Calculated properties

1. Si dangling-bond center (•Si≡N3) with its Si replaced by As near the interface between SiO2 and the underlying Si3N4, 6.8 Å from interface 1 on the amorphous Si3N4 side: r2SCAN meta-GGA (remark: one site in one model; not checked against measurements) passivation reaction energy (negative if exothermic) exchanging atoms with grey As and Si (Fermi level at mid-gap of amorphous Si3N4) 2.58 eV